Mo(110)-(2×1) with 0.5 ML of O in threefold hollow sites, Ru atom (bonded to 4 O) of intact adsorbed RuO4, coverage 0.89 per nm² / RPBE ΔSCF on r2SCAN+rVV10 geometries (remark: not checked against measurements; partly dissociated, with a bond stretched by over 18%; at best metastable, as a reacted form is lower; a bond of the surface opens; less sure for a transition metal in a compound) / Ru 3d5/2 CLS relative to Ru coordinated to 4 O in an isolated RuO$_{4}$ molecule, with the pre-adsorption surface work function added: -8.92 eV
β-Si$_{3}$N$_{4}$(0001) with NH$_{2}$ and NH coverages of 6.0 and 6.0 nm⁻², band of the antisymmetric Si-N stretch of NH bonded to two Si (one mode per cell) at the reacting site before the step N-H* + Hf(OMe)4 → N-Hf(OMe)3* + MeOH, 1.5 nm² cell / rev-vdW-DF2 / ⟨d⟩ of the stretching bonds: 1.718 angstrom
a 2-atom Ag cluster on α-cristobalite SiO2(101) with 4.9 F per nm², unreacted with the surface / PBEsol (remark: the same calculation in r2SCAN+rVV10 missed its lab check) / energy of the heaped or upright form less the flat-lying form: -0.01 eV
orthorhombic titanium disilicide (Cmcm, no. 63), Ti-on-Si antisite defect, site of multiplicity 4 and symmetry m2m, lowest such form found / PBEsol + dilute-defect thermodynamics with r2SCAN vibrations (remark: not checked against measurements) / log₁₀ of the thermal-equilibrium defect concentration per lattice site at 400 °C at exact stoichiometry: -15.4 / log₁₀ of the thermal-equilibrium defect concentration per lattice site at 400 °C for an 0.2 at.% Si excess: -23.5 / log₁₀ of the thermal-equilibrium defect concentration per lattice site at 400 °C for an 0.2 at.% Ti excess: -2.7
the gas-phase reaction WOCl4(thf) → WOCl4 + THF, thf: tetrahydrofuran / a collision-limit estimate on r2SCAN-D4//PBE0-D3(BJ) (remark: not checked against measurements) / upper-limit estimate of log10(k$_{∞}$ / s⁻¹) at T = 200 °C: 10.4 / upper-limit estimate of log10(k$_{∞}$ / s⁻¹) at T = 300 °C: 11.9 / upper-limit estimate of log10(k$_{∞}$ / s⁻¹) at T = 400 °C: 12.8
gas-phase reaction Si(CH3)3(NHSi(CH3)3) + cyclo[NHSiH2NHSiH2] → Si(CH3)3(NHSiH2NHSiH2NHSi(CH3)3), second reactant: a molecular model of a silazane ring of two Si; surface modeled: silicon nitride / ωB97M-V//ωB97X-D3(BJ) (remark: not checked against measurements; a structure keeps a stray imaginary mode) / singlet TS enthalpy relative to isolated reactants (T = 298 K): 72.3 kJ mol⁻¹
rutile TiO$_{2}$ codoped with 1 La_Ti and 1 Ta_Ti per 16 f.u., lowest arrangement found, stress-free, space group P1, the ideal rutile cell's axes a ≤ b, single domain at 0 K and fixed strain / r2SCAN+rVV10 with PBEsol's Born charges and ε∞ (remark: this method missed its lab check; the rutile cell is partly reconstructed; the rutile cell can't hold a distortion that may lower it; the cell is polar, so this may be a frozen ferroelectric's response; undoped rutile TiO2 comes out much too soft) / static relative permittivity ε$_{r}$ (lowest principal value): 60.4 / intermediate principal static dielectric constant: 149 / maximum principal static relative permittivity: 188
amorphous indium zinc oxide (2:1 In:Zn) with one O replaced by N, mean over 3 sites with 3 In around the replaced O / HSE06 (remark: a learned potential made the glass; not checked against measurements, and a related check on crystals missed) / (+1/−1) charge transition level above the VBM: 1.57 eV
the aqueous cleavage of the Ga-N bond of Ga(OH)2(H2O)-NHGa(OH)2(H2O) (a cluster model of GaN) by acetic acid, 3 further explicit waters, etchant at 1 mol/L, a path on which the metal first binds the new group / ωB97M-V/C-PCM//B3LYP-D4 (remark: this method missed its lab check; the metal has fewer neighbors than in many solids, so may react far more easily than its film; the metal may hold too few waters; ωB97M-V's barriers on metals are below measured ones; forms with a further bridge, which can be much lower, were left out) / largest free energy barrier at 25 °C measured from the reactants or any preceding minimum: 30.1 kJ mol⁻¹ / log10 of the reaction rate per bond in 1/s from the Eyring equation at 25 °C with 1 M etchant: 7.5
the reaction 1/2 [RhCl(PF3)2]2(g) + SiHCl3(g) + 3/2 H2(g) → RhSi(s) + 2 PF3(g) + 4 HCl(g) / ωB97M-V with measured sublimation enthalpies and rev-vdW-DF2's formation energy of the solid (remark: this method missed its lab check) / ΔH(298 K) of reaction: 1.26 eV
wurtzite gallium(III) nitride, As on the N site, net spin 1 μB at charge +1 and 0 μB at charge 0 / HISS (remark: such barriers missed their lab check, and real ones can be far lower) / Marcus activation energy for hole capture by the defect in charge state 0: 0.00 eV
atomic O adlayer on Ru(10$\bar{1}$1), 0.93 nm² cell / rev-vdW-DF2 / average formation energy per adsorbate with respect to O$_{2}$ gas, 1.1 adsorbates/nm²: -3.14 eV / average formation energy per adsorbate with respect to O$_{2}$ gas, 4.3 adsorbates/nm²: -3.06 eV / average formation energy per adsorbate with respect to O$_{2}$ gas, 7.6 adsorbates/nm²: -2.89 eV / average formation energy per adsorbate with respect to O$_{2}$ gas, 9.7 adsorbates/nm²: -2.69 eV / average formation energy per adsorbate with respect to O$_{2}$ gas, 11.9 adsorbates/nm²: -2.47 eV / average formation energy per adsorbate with respect to O$_{2}$ gas, 15.1 adsorbates/nm²: -2.18 eV
gas-phase reaction Si(CH3)3(N(CH3)2) → Si(CH2)(CH3)(N(CH3)2) + CH4 / PBE0-D3(BJ) (remark: not checked against measurements) / ΔH$_{rxn}$ at 298 K: 204.3 kJ mol⁻¹ / ΔrS at 298 K, 1 bar: 140 J/(mol K)
amorphous phase of In-Ga-Zn-O with 1:3:6 cation stoichiometry, Ga atom (bonded to 4 O; 3.52 Å from the defect) at an O vacancy holding two H (charge +2; as one H on metal and a hydroxyl; the missing O was bonded to 1 In, 1 Ga and 2 Zn; nearest metals Ga at 1.9 Å, Zn at 2.0 Å, Zn at 2.2 Å, In at 3.1 Å and Ga at 3.5 Å) / r2SCAN (remark: not checked against measurements; a learned potential made the glass; without the cell's charged background, about 0.2 eV higher per unit of positive charge; with the core hole its sign may differ) / initial-state Ga 1s core-level binding energy shift relative to the Ga average in the defect-free film: 0.38 eV / initial-state Ga 1s core-level shift (CLS) from the same atom's binding energy in the pristine structure: 0.10 eV
adsorption of NH$_{3}$ on InP(100)-(2×2) with P–P dimers, each bonded to one H, coverage 0.72 per nm², intact / rev-vdW-DF2//r2SCAN+rVV10 (remark: not checked against measurements) / electronic adsorption energy ΔE$_{ads}$, exothermic negative: -0.41 eV
gadolinium-doped wurtzite GaN (33.3% of cation sites), stress-free, one quasi-random Ga32Gd16N48 cell / r2SCAN+rVV10 / average Born effective charge of Ga perpendicular to the c axis: 2.73 e / mean Born effective charge of gallium parallel to the c axis: 2.80 e / average Born effective charge of Gd perpendicular to the c axis: 3.21 e / mean Born effective charge of gadolinium parallel to the c axis: 3.46 e / average Born effective charge of N perpendicular to the c axis: -2.89 e / mean Born effective charge of nitrogen parallel to the c axis: -3.02 e
clean CoSi$_{2}$(111) with the surface stacking sequence Si/Co/Si, surface Si atom (bonded to 3 Co and 3 Si, and to Co of the adsorbate; 0.1 Å above the adsorbate-free surface's top heavy atom) beside reacted Co2(CO)8 (split into 2 × C4CoO4 (on Co and Si)), coverage 0.91 per nm² / r2SCAN+rVV10 (remark: other products may be lower) / Si-Co bond length (min): 2.24 angstrom / length of the longest silicon–cobalt bond: 2.31 angstrom / shortest Si–Si bond length: 2.57 angstrom / upper end of the Si–Si bond-length range: 2.62 angstrom / Si–Co bond length to the adsorbate: 2.46 angstrom
a-InGaZnO$_{4}$ (cooling rate 270 K/ps), In atom (neighbours O at 2.04, 2.10, 2.15, 2.19 and 2.27 Å; nearest metal Ga at 3.21 Å), defect-free, quenched sample 3 / r2SCAN (remark: not checked against measurements; a learned potential made the glass) / initial-state In 1s core-level binding energy shift relative to the In average in the defect-free film: 0.49 eV
pristine W(110), reaction HfCpCl3 → C5H4Cl3Hf* + H* (by C-H scission; HfCpCl3 = trichloro(cyclopentadienyl)hafnium) at a full inhibitor layer of butanethiol (bound by BuSH → C4H9* + S* + ½ H2; 2.7 per nm²), 1.48 nm² cell / r2SCAN+rVV10 (remark: the inhibitors move aside, over an unknown barrier) / reacting C-H distance at the transition state: 1.53 angstrom / reacting H-W distance at the transition state: 1.82 angstrom / reacting C-W distance at the transition state: 2.29 angstrom
a layer of atomic F on the Ir(111) surface, 10.3 F atoms/nm² / BEEF-vdW on rescaled rev-vdW-DF2 geometries (remark: the same calculation in rev-vdW-DF2 missed its lab check on pure metals) / mean adsorption energy per F atom (F taken from gaseous HF minus ½ H2, negative if exothermic): 0.35 eV
surface reaction Al(CH$_{2}$CHCH$_{2}$)(C$_{2}$H$_{5}$)_ads → Al(C$_{2}$H$_{5}$)_ads + CH$_{2}$CHCH$_{2}$_ads at the Al/Co-terminated (110) surface of CoAl / harmonic transition-state theory on r2SCAN+rVV10//rev-vdW-DF2 (remark: the same calculation in rev-vdW-DF2 missed its lab check on barriers; the slab's lower magnetic state isn't used) / log10 of the forward rate constant in s⁻¹ at 200 °C: 11.4 / log10 of the forward rate constant in s⁻¹ at 300 °C: 11.6 / log10 of the forward rate constant in s⁻¹ at 400 °C: 11.8 / 300 °C reverse rate constant per site at unit coverages, log10(k/s⁻¹): 9.0
third transition state in the aqueous cleavage of the Ti-O bond of Ti(OH)2F-OTi(OH)3 (a cluster model of TiO2) by H2O2 (keeping its O-O bond), 3 further explicit waters, etchant at 1 mol/L, a path on which the metal first binds the new group; at this point: Ti-O forms and 2 H transfers / B3LYP-D4/C-PCM / internuclear distance of the scissile Ti–O bond to the leaving group: 1.764 angstrom / imag. freq. (abs. value): 381 cm-1 / forming Ti–O bond distance: 1.988 angstrom / angle of the bond being formed to the leaving-group bond: 111 deg
amorphous phase of In-Ga-Zn-O with 3:1:2 cation stoichiometry, In atom (bonded to 7 O at 2.06 to 2.45 Å), defect-free, quenched sample 1 / LAK on r2SCAN geometries (remark: such values missed their lab check, which had only other elements; a learned potential made the glass) / ¹¹⁵In quadrupolar coupling constant C_Q: -285 MHz
free-standing (100) slab of nonpolar orthorhombic (Pbcn) Hf$_{0.5}$Zr$_{0.5}$O$_{2}$ with 2 cation layers, indexed on a 4.9 × 5.7 × 5.2 Å cell, Hf and Zr in alternate planes, bare / r2SCAN+rVV10 (remark: this method missed its lab check; the film left that phase as it relaxed, and what it became depends on the search) / deviation of the cation interplanar spacing d_1,2 from its bulk value (planes indexed from the surface, averaged over the two film surfaces): 9.3 %
the reaction 11/4 IrSi(s) + Ir(CH2CHCH2)(CO)3(g) → 5/4 Ir3Si(s) + 3/2 SiO2(s) + 19/4 C(s) + 5/4 CH4(g) / r2SCAN+rVV10//rev-vdW-DF2 (remark: this method missed its lab check, putting depositions too far uphill) / electronic energy of reaction: -9.68 eV / free energy of reaction, ΔG$_{r}$, at 200 °C and a partial pressure of 1 bar for each gas: -8.87 eV / free energy of reaction, ΔG$_{r}$, at 300 °C and a partial pressure of 1 bar for each gas: -8.71 eV / free energy of reaction, ΔG$_{r}$, at 400 °C and a partial pressure of 1 bar for each gas: -8.55 eV
amorphous TiO$_{2}$ with 4.1 OH/nm², reaction O-H* + TiCl4 → O-TiCl3* + HCl at a full inhibitor layer of acetic acid (bound by AcOH + OH* → C2H3O2* + H2O; 4.1 per nm²), less one molecule per cell,, 1.46 nm² cell, gas at 10 Pa / transition-state theory on optB88-vdW//r2SCAN+rVV10 (remark: not checked against measurements; one patch of a glass that a learned potential made; with estimated vibrations) / Arrhenius parameter E$_{a}$ for the rate constant from the adsorbed state at 250 °C: 0.32 eV / log10(k/s⁻¹) from the adsorbed state at 250 °C: 10.0 / log10 k$_{r}$ (reverse reaction, k$_{r}$ in s⁻¹) at 250 °C: 8.7 / Arrhenius-form activation energy for release of the gaseous product from the surface at 250 °C: 0.29 eV / lg(k$_{des}$/s⁻¹) for gaseous product desorption, T = 250 °C: 12.4 / log10 of the reaction probability per surface collision at 250 °C: -0.1
the gas-phase dissociative ionization e⁻ + W(CO)2(NH3) → W(CO)(NH3)⁺ + CO + 2 e⁻ / B2GP-PLYP-D3(BJ)//ωB97X-D3(BJ) (remark: not checked against measurements) / thermochemical reaction threshold ΔE(0 K): 8.37 eV
gaseous PH2(OH), name: hydroxyphosphine / binary-encounter-Bethe (BEB) theory on Hartree-Fock orbitals with an ωB97M-V threshold (remark: not checked against measurements) / total electron impact ionisation cross-section at 10 eV: 0.00215 Å² / total electron impact ionisation cross-section at 12 eV: 0.336 Å² / total electron impact ionisation cross-section at 15 eV: 0.939 Å² / total electron impact ionisation cross-section at 20 eV: 2.13 Å² / total electron impact ionisation cross-section at 30 eV: 3.97 Å² / total electron impact ionisation cross-section at 50 eV: 5.47 Å²
O vacancy with 2 added F atoms near the amorphous Al$_{2}$O$_{3}$/amorphous In$_{3}$GaZn$_{2}$O$_{8}$ interface, 0.6 Å into the amorphous In3GaZn2O8 from interface 2 / r2SCAN (remark: one site in one model; a lower structure may be missing; not checked against measurements) / −ΔE for the capture of 2 free F atoms, E$_{F}$ at the VBM of a-In$_{3}$GaZn$_{2}$O$_{8}$: 7.76 eV / energy required to remove 2 F as free atoms, with E$_{F}$ at the mid-gap of amorphous In$_{3}$GaZn$_{2}$O$_{8}$: 8.94 eV / E$_{bind}$(2 F) referenced to free atoms, positive for binding, at E$_{F}$ = E$_{C}$ of a-In$_{3}$GaZn$_{2}$O$_{8}$: 10.12 eV
polar orthorhombic (Pca21) HfO$_{2}$ with Ce on 6.25% of the cation sites, (111) film at -3% biaxial strain, one quasi-random Hf30Ce2O64 cell, uniform polarization reversal through the tetragonal structure / PBEsol (remark: not checked against measurements) / polarization reversal barrier: 41.2 meV per formula unit / reaction energy of polarization switching, E$_{final}$ − E$_{initial}$, without dopant rearrangement: 11.3 meV per formula unit / P$_{s}$ = ΔP/2 along the c axis: 56.8 μC/cm2
near-interface Si dangling bond with two C and one N back-bonds at nitrided SiO$_{2}$ on 4H-SiC(11$\bar{2}$0), 0.6 Å into the 4H-SiC from interface 2, total charge 0, reaction: Si-H + H2O → Si-OH + H2 / RPBE + transition-state theory with a kT/h prefactor (remark: one path at one site in one model; an end point may not be fully relaxed; not checked against measurements) / log10(k$_{forward}$ [s⁻¹]), ZPE included, at 125 °C: 9.9 / log10(k$_{forward}$ [s⁻¹]), ZPE included, at 400 °C: 11.4 / log10 of the reverse-reaction rate per second with zero-point vibrational energy correction, 125 °C: -19.0 / log10 of the reverse-reaction rate per second with zero-point vibrational energy correction, 400 °C: -5.8
anatase TiO$_{2}$ with 1 Ti replaced by Hf in a supercell of 8 formula units, (101) film at -2% biaxial strain, space group Cm / LDA (remark: not checked against measurements) / theoretical VBM–CBM gap: 2.21 eV